Formula  Symmetry  measured  Method  Remark  Result
CoIn2Si2  C2/m  -  MACE-MPA-0 (machine-learned potential)  -  shear modulus (Hill average) 28.98 GPa; Young's modulus (Hill average) 77.50 GPa; Poisson's ratio (Hill average) 0.337; longitudinal speed of sound in a polycrystal 4.231 km/s; transverse speed of sound in a polycrystal 2.098 km/s; elastic Debye temperature 270.6 K
C₄H₆Se₄  P2₁/c, No. 14  -  rVV10  doubtful: the cells may differ in a second way, such as a distortion that only some of them made, so their differences needn't come from the stated change  shear modulus (Hill average) 8.00 GPa; Young's modulus (Hill average) 21.02 GPa
Si5GeSn4  R3m  -  PET-MAD-S 1.6 (machine-learned potential)  -  shear modulus (Hill average) 33.61 GPa; Young's modulus (Hill average) 85.09 GPa; elastic constant C11 111.0 GPa; elastic constant C12 40.40 GPa; elastic constant C13 31.16 GPa; elastic constant C33 117.6 GPa
Ce₂IrGe  P2₁/m, No. 11  -  SevenNet-0 (machine-learned potential)  -  shear modulus (Hill average) 22.53 GPa; Young's modulus (Hill average) 62.07 GPa; Poisson's ratio (Hill average) 0.378; longitudinal speed of sound in a polycrystal 3.473 km/s; transverse speed of sound in a polycrystal 1.541 km/s; elastic Debye temperature 179.9 K
cubic BaTiO₃  -  Young's modulus = 120 GPa (cubic, ceramic, above Tc), C11 = 214 GPa (cubic), C12 = 140 GPa (cubic), C44 = 108 GPa (cubic, single crystal, paraelectric phase); BaTiO3 (tetragonal, P4mm): shear modulus = 67 GPa (polycrystal, 293 K, isotropic average from single-crystal data)  GGA-PBEsol  -  shear modulus (Hill average) 116.7 GPa; Young's modulus (Hill average) 287.9 GPa; elastic constant C11 319.3 GPa; elastic constant C12 110.8 GPa; elastic constant C44 125.8 GPa
In4GaP4Sb  Imm2  -  r²SCAN  -  shear modulus (Hill average) 33.19 GPa; Young's modulus (Hill average) 85.12 GPa; Poisson's ratio (Hill average) 0.282; Vickers hardness (empirical estimate) 5.012 GPa; longitudinal speed of sound in a polycrystal 4.718 km/s
Sc₄IrCo  P4/mmm, No. 123  -  MACE-MPA-0 (machine-learned potential)  -  shear modulus (Hill average) 33.39 GPa; Young's modulus (Hill average) 86.29 GPa; elastic constant C11 133.2 GPa; elastic constant C12 41.01 GPa; elastic constant C13 48.29 GPa; elastic constant C33 89.58 GPa
wurtzite HgS  P6₃mc, No. 186  -  PET-OMat-S (machine-learned potential)  -  shear modulus (Hill average) 16.01 GPa; Young's modulus (Hill average) 43.40 GPa; elastic constant C11 72.07 GPa; elastic constant C12 42.42 GPa; elastic constant C13 34.63 GPa; elastic constant C33 84.25 GPa